Calculated properties

Within MVS, a (1 0 1)-oriented Hf5TiRh4 surface (P4/mmm) (slab thickness = 9.6 Å) is found to have an E_vac − EF of 4.09 eV. BaHg2Ga3 (P6/mmm) was studied in PBEsol, where its K0 equals 49 GPa. Within rMS-RPBEl, a (1 0 0)-oriented K2MgGeS4 surface (C2) (slab thickness = 3.5 Å) is found to have a VBM depth below vacuum of 5.46 eV. a (1 0 1)-oriented Rb2TeCl2Br4 surface (I4/m) (slab thickness = 6.1 Å) was studied in SCAN+rVV10, where its theoretical minimum direct band gap equals 2.746 eV. Within r2SCAN, a (0 1 0)-oriented AgH3NBr surface (P21/m) (slab thickness = 5.9 Å) is found to have a VBM depth below vacuum of 5.36 eV. a (1 0 0)-oriented Ca4BiTe2I surface (I4/mmm) (slab thickness = 6.3 Å) was studied in HSE06, where its mean nearest-neighbor separation equals 3.149 Å, its slab thickness d between the centres of the outermost atoms equals 3.961 Å and its smallest interatomic separation equals 3.109 Å. Within vdW-DF-C09, a (0 0 1)-oriented RuO2 surface (C2/m) (slab thickness = 10.8 Å) is found to have a specific surface energy of 1.38 J m-2. Within r2SCAN, a lead atom occupying a tin lattice site (Pb_Sn) (site 2 of 3) in Ca2AgZn3Sn4 (C222) (site fraction 1/12) is found to have a substitutional energy of 0.18 eV. Within WC, a (1 1 0)-oriented TaCu2Al surface (P4mm) (slab thickness = 6.0 Å) (remark: doubtful: it includes the strain energy of another functional's geometry) is found to have a specific surface energy of 2.34 J m-2. Within r2SCAN, a (1 0 0)-oriented CoAu3Cu2Sn6 surface (C2/m) (slab thickness = 13.0 Å) is found to have an E_vac − EF of 4.72 eV. The (110) surface of NbWO4 (I41md) (4.9 Å film) was studied in HSE06, where its E_vac − EF equals 4.96 eV. A neutral potassium vacancy defect (Vac_K) (next to 4 Bi, 1 K, 3 Na and 3 Rb) in RbK3Na2Bi2 (P3m1) (relative to the pure elements, supercell of 32 atoms) was studied in r²SCAN-L (remark: doubtful: it includes the strain energy of another functional's geometry), where its defect formation enthalpy ΔHf equals 1.03 eV. B2 CoFe (Pm-3m) was studied in PBEsol, where its a equals 2.802 Å. As measured, it has a = 2.856 Å (wairauite). Within MACE-MPA-0+D3(BJ) (machine-learned potential), Sb2TeSeBr2 (Pm) is found to have a GH of 9.65 GPa, a Young's modulus (Voigt–Reuss–Hill average) of 24.98 GPa, an enthalpy of mixing ΔH_mix from the P3m1 end members SbTeBr and SbSeBr of 4.965 meV/atom and a ν_VRH of 0.294. Within PET-MAD-S 1.6 (machine-learned potential), a (10-10)-oriented YAgAl surface (P-62m) (slab thickness = 6.2 Å) is found to have a specific surface energy of 1.39 J m-2. A neutral tin vacancy defect (Vac_Sn) in SnGe2C (P-6m2) (relative to the pure elements, supercell of 32 atoms) was studied in r2SCAN, where its defect formation enthalpy ΔHf equals 3.53 eV. a (1 0 0)-oriented InSn3Bi surface (P21/m) (slab thickness = 7.7 Å) was studied in HSE12s+SOC (remark: doubtful), where its D(E) averaged from about 0.2 eV below to about 0.2 eV above EF equals 0.399 states/eV per atom. A neutral zirconium vacancy defect (Vac_Zr) (14-fold site) in Zr6MnSn2 (P-62m) (relative to the pure elements, supercell of 27 atoms) was studied in r2SCAN, where its defect formation enthalpy ΔHf equals 3.04 eV. Within vdW-DF-cx, a scandium atom occupying a hafnium lattice site (Sc_Hf) in Ba2HfTe4 (P21/m) (site fraction 1/4) (remark: doubtful) is found to have a substitutional energy of -0.47 eV. Within HSE06, a strontium atom occupying a barium lattice site (Sr_Ba) in BaUO4 (Pbcm) (site fraction 1/4) is found to have an a of 5.692 Å, a cell length b of 8.106 Å, a unit cell dimension c of 8.202 Å, a ⟨d⟩ from the doped site to its 9 NNs of 2.766 Å and a per-atom volume change ΔV/V0 of -2.184 %. a (0 1 0)-oriented Ga2Al3P4As surface (Imm2) (slab thickness = 5.8 Å) was studied in rSCAN, where its VBM depth below vacuum equals 5.79 eV. Within PBEsol, the (0001) surface of CsMo3S3 (P63/m) (8.8 Å film) is found to have an electron affinity χ of 4.04 eV. Within MS1, Ga substituting for Si in Ir2Si (Pnma) (1 in 8) is found to have a D(E) averaged from about 0.4 eV below to about 0.4 eV above EF of 0.458 states/eV per atom. Within HSE06, a hafnium atom occupying a nickel lattice site (Hf_Ni) in gamma-Ni2SiO4 (site fraction 1/8) (remark: doubtful: it includes the strain energy of another functional's geometry) is found to have a substitutional energy of -0.79 eV. Ca3SeC3 (P-6m2) was studied in PBEsol, where its formation energy from the elements equals -0.61 eV/atom. The (010) surface of ZrTiTe3 (P21/m) (9.5 Å film) was studied in vdW-DF3-opt2 (remark: doubtful: it includes the strain energy of another functional's geometry), where its specific surface energy equals 0.79 J m-2. a (0001)-oriented Mg3Zr4 surface (P63/m) (slab thickness = 9.9 Å) was studied in PBEsol, where its D(E) averaged from about 0.2 eV below to about 0.2 eV above EF equals 1.066 states/eV per atom. Within HSE06, a thallium atom occupying an aluminum lattice site (Tl_Al) in Pd3Ag2Al (C2/m) (site fraction 1/6) is found to have a D(E) averaged from about 0.4 eV below to about 0.4 eV above EF of 0.220 states/eV per atom. Within HSEsol, a silver atom occupying a magnesium lattice site (Ag_Mg) in MgTa3B8 (P6/mmm) (site fraction 1/4) is found to have a D(E) averaged from about 0.4 eV below to about 0.4 eV above EF of 0.209 states/eV per atom. A two-dimensional structure of ScInSnF6 (P3) (1 monolayer) was studied in HSE12s (remark: doubtful), where its VBM depth below vacuum equals 8.14 eV. Within r2SCAN, B substituting for O (site 1 of 2) in 6H-BaFeO3 (P63/mmc) (1 in 18) (remark: doubtful) is found to have a D(E) averaged from about 0.4 eV below to about 0.4 eV above EF of 0.305 states/eV per atom, a near-EF spin polarization of -10.57 % and a total magnetic moment per cell of 24.73 μB. Within sX-LDA, a (11-20)-oriented HfTeH2 surface (R3m) (slab thickness = 5.3 Å) is found to have a VBM depth below vacuum of 5.37 eV.